DFT results

| compound | case | theory | remark | change in defect formation energy at +2% biaxial strain in the (001) plane for charge state -1, with the Fermi level at the VBM [meV] |
|---|---|---|---|---|
| low quartz (silicon dioxide) | gold interstitial defect, most favourable atomic arrangement for each defect charge | HSE06 hybrid DFT | a doubtful state; it may have changed its form; not checked against measurements | -592 |